Calculated properties

Ni5Pt7 (C2/m) by DFT-r2SCAN → nickel 3d occupation number per atom 8.7, Ni 3d-band center vs. EF (occupied states) -2.15 eV, platinum 5d occupation number per atom 9.0, Pt 5d-band center vs. EF (occupied states) -3.61 eV
EuTiF6 (Fm-3m) by DFT-r2SCAN → europium 5d occupation number per atom 0.6, mean energy of the filled europium 5d states measured from the valence band edge -6.94 eV, europium 4f occupation number per atom 6.7, mean energy of the filled europium 4f states measured from the valence band edge -0.07 eV, titanium 3d occupation number per atom 1.8, mean energy of the filled titanium 3d states measured from the valence band edge -7.14 eV
C12H10Cl3P (No. 15) by r2SCAN+rVV10 → carbon 2p occupation number per atom 3.1, hydrogen 1s occupation number per atom 0.7, mean energy of the filled hydrogen 1s states measured from the valence band edge -5.13 eV, phosphorus 3p occupation number per atom 2.5, chlorine 3p occupation number per atom 5.3, mean energy of the filled chlorine 3p states measured from the valence band edge -2.09 eV
Tl2Cr2GeS6 (C2/m) by DFT-r2SCAN → thallium 6s occupation number per atom 1.8, mean energy of the filled thallium 6s states measured from the valence band edge -4.88 eV, thallium 6p occupation number per atom 0.9, chromium 3d occupation number per atom 4.7, mean energy of the filled chromium 3d states measured from the valence band edge -2.18 eV, germanium 4s occupation number per atom 1.3
CaMg4Pd5 (P4/mmm) by DFT-r2SCAN → palladium 4d occupation number per atom 9.7, Pd 4d-band center vs. EF (occupied states) -3.11 eV
Na2CuGaF7 (C2/c) by r2SCAN+U → copper 3d occupation number per atom 9.1, mean energy of the filled copper 3d states measured from the valence band edge -2.96 eV, gallium 4s occupation number per atom 0.4, mean energy of the filled gallium 4s states measured from the valence band edge -6.56 eV, gallium 4p occupation number per atom 0.5, mean energy of the filled gallium 4p states measured from the valence band edge -4.47 eV
Ca2Al2O5 (No. 69) by DFT-r2SCAN → aluminum 3p occupation number per atom 0.7, mean energy of the filled aluminum 3p states measured from the valence band edge -3.85 eV, oxygen 2p occupation number per atom 5.3, mean energy of the filled oxygen 2p states measured from the valence band edge -2.51 eV
Sr3WO6 (P21/c) by DFT-r2SCAN → tungsten 5d occupation number per atom 3.0, mean energy of the filled tungsten 5d states measured from the valence band edge -3.78 eV, oxygen 2p occupation number per atom 5.1, mean energy of the filled oxygen 2p states measured from the valence band edge -1.71 eV
KTlTcBr6 (No. 163) by r2SCAN+rVV10 → potassium 3p occupation number per atom 6.0, mean energy of the filled potassium 3p states measured from the valence band edge -12.38 eV, thallium 6s occupation number per atom 1.9, mean energy of the filled thallium 6s states measured from the valence band edge -3.69 eV, thallium 6p occupation number per atom 0.8, technetium 4d occupation number per atom 5.3
C14H11N3S2 (P-1) by r2SCAN+rVV10 → carbon 2p occupation number per atom 2.6, mean energy of the filled carbon 2p states measured from the valence band edge -5.55 eV, hydrogen 1s occupation number per atom 0.6, mean energy of the filled hydrogen 1s states measured from the valence band edge -6.25 eV, nitrogen 2p occupation number per atom 3.3, mean energy of the filled nitrogen 2p states measured from the valence band edge -4.87 eV
Ba4SrAu3 (Cc) by DFT-r2SCAN → barium 5p occupation number per atom 6.0, Ba 5p-band center vs. EF (occupied states) -14.49 eV, gold 5d occupation number per atom 9.9, Au 5d-band center vs. EF (occupied states) -4.80 eV
LaB3O6 (C2/c) by DFT-r2SCAN → lanthanum 5d occupation number per atom 1.0, mean energy of the filled lanthanum 5d states measured from the valence band edge -3.01 eV, lanthanum 4f occupation number per atom 0.2, mean energy of the filled lanthanum 4f states measured from the valence band edge -2.04 eV, boron 2p occupation number per atom 1.1, mean energy of the filled boron 2p states measured from the valence band edge -5.31 eV
AgAu14Bi (No. 123) by DFT-r2SCAN → bismuth 6p occupation number per atom 3.3, Bi 6p-band center vs. EF (occupied states) -4.36 eV
ZrTiRh2 (P4/mmm) by DFT-r2SCAN → zirconium 4d occupation number per atom 3.0, Zr 4d-band center vs. EF (occupied states) -2.21 eV, titanium 3d occupation number per atom 2.7, Ti 3d-band center vs. EF (occupied states) -2.84 eV, rhodium 4d occupation number per atom 8.3, Rh 4d-band center vs. EF (occupied states) -3.18 eV
ScCo2Ga (No. 225) by DFT-r2SCAN → gallium 4p occupation number per atom 2.7, Ga 4p-band center vs. EF (occupied states) -2.89 eV
ZnPaF6 (Fm-3m) by DFT-r2SCAN → fluorine 2p occupation number per atom 5.5, mean energy of the filled fluorine 2p states measured from the valence band edge -6.62 eV
BaSbS2F (P4/nmm) by DFT-r2SCAN → sulfur 3p occupation number per atom 4.8, mean energy of the filled sulfur 3p states measured from the valence band edge -2.26 eV, fluorine 2p occupation number per atom 5.8, mean energy of the filled fluorine 2p states measured from the valence band edge -4.45 eV
C18H36F6N4NiO6S4 (No. 2) by r2SCAN+rVV10 → fluorine 2p occupation number per atom 5.1, mean energy of the filled fluorine 2p states measured from the valence band edge -7.32 eV
Hf (R-3m) by DFT-r2SCAN → hafnium 5d occupation number per atom 3.0, Hf 5d-band center vs. EF (occupied states) -1.66 eV
SrYAuSe3 (No. 12) by r2SCAN+rVV10 → yttrium 4d occupation number per atom 1.8, gold 5d occupation number per atom 9.7, mean energy of the filled gold 5d states measured from the valence band edge -3.98 eV, selenium 4p occupation number per atom 4.9, mean energy of the filled selenium 4p states measured from the valence band edge -2.97 eV
Y3Ni6Si2 (No. 229) by DFT-r2SCAN → yttrium 4d occupation number per atom 2.3, Y 4d-band center vs. EF (occupied states) -2.52 eV, nickel 3d occupation number per atom 8.9, Ni 3d-band center vs. EF (occupied states) -2.13 eV, silicon 3p occupation number per atom 3.2, Si 3p-band center vs. EF (occupied states) -3.77 eV
NiCu4Zn4 (No. 139) by DFT-r2SCAN → nickel 3d occupation number per atom 9.1, Ni 3d-band center vs. EF (occupied states) -1.60 eV, copper 3d occupation number per atom 9.8, Cu 3d-band center vs. EF (occupied states) -3.32 eV, zinc 3d occupation number per atom 10, Zn 3d-band center vs. EF (occupied states) -7.79 eV
Pb2HgO2(SO4) (No. 2) by r2SCAN+rVV10 → sulfur 3p occupation number per atom 1.2, mean energy of the filled sulfur 3p states measured from the valence band edge -6.80 eV, oxygen 2p occupation number per atom 4.9, mean energy of the filled oxygen 2p states measured from the valence band edge -3.19 eV
ScHf3Sn2C2 (P3m1) by DFT-r2SCAN → scandium 3d occupation number per atom 1.8, Sc 3d-band center vs. EF (occupied states) -2.30 eV, hafnium 5d occupation number per atom 3.0, tin 5s occupation number per atom 1.4, Sn 5s-band center vs. EF (occupied states) -7.65 eV, tin 5p occupation number per atom 2.8
KScSiSe4 (No. 11) by r2SCAN+rVV10 → potassium 3p occupation number per atom 6.0, mean energy of the filled potassium 3p states measured from the valence band edge -13.77 eV, scandium 3d occupation number per atom 1.6, silicon 3p occupation number per atom 2.3, selenium 4p occupation number per atom 4.7, mean energy of the filled selenium 4p states measured from the valence band edge -2.37 eV
Cs3Bi5Cu2S10 (No. 58) by r2SCAN+rVV10 → cesium 5p occupation number per atom 6.0, mean energy of the filled cesium 5p states measured from the valence band edge -8.75 eV, bismuth 6s occupation number per atom 2.0, mean energy of the filled bismuth 6s states measured from the valence band edge -10.65 eV, bismuth 6p occupation number per atom 2.2, copper 3d occupation number per atom 9.8
Sc(HPO4)(H2PO4)·H2O (P21/c) by DFT-r2SCAN → scandium 3d occupation number per atom 1.1, mean energy of the filled scandium 3d states measured from the valence band edge -3.37 eV, hydrogen 1s occupation number per atom 0.4, mean energy of the filled hydrogen 1s states measured from the valence band edge -7.32 eV, phosphorus 3p occupation number per atom 1.1, mean energy of the filled phosphorus 3p states measured from the valence band edge -5.22 eV
C15H14N4O6 (No. 2) by r2SCAN+rVV10 → nitrogen 2p occupation number per atom 2.5, mean energy of the filled nitrogen 2p states measured from the valence band edge -6.67 eV
C10H8N2O2 (Pc) by r2SCAN+rVV10 → carbon 2p occupation number per atom 2.7, mean energy of the filled carbon 2p states measured from the valence band edge -4.94 eV, hydrogen 1s occupation number per atom 0.7, mean energy of the filled hydrogen 1s states measured from the valence band edge -6.35 eV, oxygen 2p occupation number per atom 4.7, mean energy of the filled oxygen 2p states measured from the valence band edge -3.69 eV
In3Sn3Bi (No. 2) by DFT-r2SCAN → indium 5s occupation number per atom 1.3, In 5s-band center vs. EF (occupied states) -4.92 eV, indium 5p occupation number per atom 1.8, In 5p-band center vs. EF (occupied states) -3.42 eV, tin 5s occupation number per atom 1.6, Sn 5s-band center vs. EF (occupied states) -6.72 eV
K2CAsPO7 (No. 11) by DFT-r2SCAN → arsenic 4p occupation number per atom 1.7, mean energy of the filled arsenic 4p states measured from the valence band edge -4.51 eV, phosphorus 3p occupation number per atom 1.1, mean energy of the filled phosphorus 3p states measured from the valence band edge -5.02 eV, oxygen 2p occupation number per atom 4.9, mean energy of the filled oxygen 2p states measured from the valence band edge -3.09 eV
Cs2V3MoF12 (No. 166) by r2SCAN+U → fluorine 2p occupation number per atom 5.7, F 2p-band center vs. EF (occupied states) -6.66 eV